Calculated properties

reaction chd* → cyclo[CH2CHCHCHCHCH]* + H* on Si-terminated tetragonal WSi2(112), chd: 1,3-cyclohexadiene by RPBE//rev-vdW-DF2 -> activation energy (E$_a$) relative to the adsorbed reactant state 1.23 eV, transition-state energy relative to the gas-phase reactant 0.25 eV
the reaction CH3C(CH2)(O)C(CH2)CH2* → CH3C(CH2)(O)C(CH)CH2* + H* on Ru(10-11) by harmonic transition-state theory on rev-vdW-DF2 (remark: this method missed its lab check on barriers) -> log10 of the forward rate coefficient in s⁻¹ at 200 °C 8.8, log10 of the forward rate coefficient in s⁻¹ at 300 °C 9.6, log10 of the forward rate coefficient in s⁻¹ at 400 °C 10.1, base-10 logarithm of the per-site reverse rate constant in s⁻¹ at 300 °C and unit coverages 6.1
free pair of neutral magnesium and calcium atoms, lowest unrestricted SCF solution located by scalar-relativistic r2SCAN -> twice the total spin projection (2S_z) at 2.4 Å 2, twice the total spin projection (2S_z) at 2.6 Å 2, twice the total spin projection (2S_z) at 2.8 Å 2, twice the total spin projection (2S_z) at 3 Å 0.00, twice the total spin projection (2S_z) at 3.25 Å 0.00, twice the total spin projection (2S_z) at 3.5 Å 0.00
one V atom on free-standing monolayer 1H-MoS2 with a 21.8° tilt boundary of pentagons and heptagons, with Mo-Mo bonds, where it lands by r2SCAN+rVV10 (remark: this method missed its lab check) -> out-of-plane distance from the centre plane of the sheet 1.54 angstrom
free pair of neutral copper and molybdenum atoms, lowest electronic state located, positive if the negative end points away from Mo by scalar-relativistic r2SCAN -> dipole moment at a separation of 1.3 Å 3.60 D, dipole moment at a separation of 1.4 Å 2.03 D, dipole moment at a separation of 1.5 Å 2.00 D, dipole moment at a separation of 1.6 Å 1.88 D, dipole moment at a separation of 1.8 Å 1.54 D, dipole moment at a separation of 2 Å 1.31 D
tetragonal (P42/nmc) Hf$_{0.5}$Zr$_{0.5}$O$_2$ co-doped with 6.25 at.% Sc and 6.25 at.% Ta (cation basis), fully relaxed, single Hf$_{14}$Zr$_{14}$Sc$_2$Ta$_2$O$_{64}$ SQS by r2SCAN+rVV10 (remark: this method missed its lab check) -> average clamped static dielectric constant 59.5, ε$_{min}$^S (static, smallest principal value) 18.4, second-largest principal static permittivity at constant strain 77.5, largest principal low-frequency dielectric constant, clamped (fixed strain) 82.6
Ti(CH3)Cp adsorbed on Si-terminated C54-TiSi2(111) by rev-vdW-DF2 (remark: this method missed its lab check) -> energy of formation from Ti(s), CH$_4$(g) and H$_2$(g) 4.54 eV
a Ga vacancy near the interface of Al2O3 on GaN(0001), 1.6 Å into the GaN from interface 2, the N face, (000-1), of GaN against Al2O3, at a site bonded to 4 N by hybrid DFT (HSE06) (remark: one site in one model; the defect moves or rebonds away from this site; this method missed its lab check) -> isotropic N-14 hyperfine coupling constant of the atom with the largest spin density, charge state +2 53.6 MHz
Ti2CdC (space group P63/mmc), r2SCAN structure by HSE06 + Boltzmann transport with a constant relaxation time (remark: the same calculation in r2SCAN missed its lab check on Hall coefficients for a constant mean free path; a component's sign depends on the scattering that is assumed; so anisotropic that a polycrystal's value can lie far from the mean) -> weak-field ordinary Hall coefficient at 295 K with the magnetic field along the a axis 7.07 ×10⁻¹⁰ m³/C, low-field ordinary R$_H$ (295 K, H ∥ c) -0.362 ×10⁻¹⁰ m³/C, direction-averaged ordinary low-field Hall coefficient R$_H$ at 295 K (negative for electrons) 4.59 ×10⁻¹⁰ m³/C
cleavage of CH$_3$ from Si(CH$_3$)$_3$(OC(CF$_3$)(CHC(CF$_3$)(O))) to form Si(CH$_3$)$_2$(OC(CF$_3$)(CHC(CF$_3$)(O))) on Ir(111) (reactant and both products adsorbed) by harmonic transition-state theory on RPBE//rev-vdW-DF2 (remark: the reactant is unbound in this method, so this means little) -> log10 of the forward rate coefficient in s⁻¹ at 200 °C -2.5, log10 of the forward rate coefficient in s⁻¹ at 300 °C 0.0, log10 of the forward rate coefficient in s⁻¹ at 400 °C 1.8
O_i near the a-SiO$_2$/a-InGaZnO$_4$ interface, on the a-InGaZnO$_4$ side, 1.1 Å from interface 2, bonds: 3 In at charge +2, 1 Ga and 2 Zn at charge -2 by hybrid DFT (HSE06) (remark: one site in one model) -> M$_{tot}$ (spin) for charge state -1 1 μ_B, nearest-neighbor distance of the O atom, to Zn, charge state -1 1.884 angstrom, IAO charge of the O atom, charge state -1 -0.75 e, maximum on-site spin moment from Hirshfeld partitioning, on O, charge state -1 0.50 μ_B
gas-phase reaction AlCl3(NH2Me) → AlCl3 + MeNH2 by a collision-limit estimate on ωB97M(2)//PBE0-D3(BJ) (remark: not checked against measurements) -> log10 of the upper limit to the high-pressure-limit rate constant (s⁻¹) at 200 °C -1.1, log10 of the upper limit to the high-pressure-limit rate constant (s⁻¹) at 300 °C 2.2, log10 of the upper limit to the high-pressure-limit rate constant (s⁻¹) at 400 °C 4.5
TiSi (space group Pnma), (201) surface, outer planes as cut: Si/TiSi/Ti/Ti at depths of 0.0/0.6/1.2/1.3 Å, axes: 6.5 × 3.6 × 5.0 Å by RPBE//rev-vdW-DF2 (remark: not checked against measurements) -> E$_{vac}$ − E$_F$ 4.2 eV
wz-ZnO with a cation-site Ca concentration of 41.7%, fully relaxed, single Zn$_{28}$Ca$_{20}$O$_{48}$ SQS, single domain by DFT (LDA) (remark: the same calculation in r2SCAN+rVV10 missed its lab check) -> thin-film piezoelectric coefficient d33,f along c, substrate-clamped 25.52 pm/V
tetragonal (P42/nmc) ZrO2 with Sr on 3.12% of the cation sites and Ta on 6.25% of the cation sites, stress-free, one quasi-random Zr29Ta2SrO64 cell by r2SCAN+rVV10 (remark: not checked against measurements) -> calculated energy band gap (counting any defect levels) 4.3 eV
clean NiAl(110) surface, surface Al atom (bonded to 6 Ni and 2 Al, and to F of the adsorbate; 0.3 Å above the adsorbate-free surface's top heavy atom) beside adsorbed atomic F, adsorbed at a surface density of 1.08 × 10¹⁴ per cm² by r2SCAN on r2SCAN+rVV10 geometries -> atoms-in-molecules (AIM) charge on Al in the ground state 1.91 e, Al Bader charge (core-hole state, incl. hole charge) 0.73 e